DFT results

Formula	Space group	Method	Ta NQCC (absolute value) [MHz]	Highest zero-field quadrupole resonance frequency of the Ta nuclei [MHz]	EFG Vzz (Mo) [×10²¹ V/m²]	EFG asymmetry parameter η at the Mo site	Mo NQCC (absolute value) [MHz]	Highest zero-field quadrupole resonance frequency of the Mo nuclei [MHz]
cubic Ba2TaMoO6	Fm-3m	r²SCAN+U	10.7	2.30	-0.11	0.00	0.058	0.018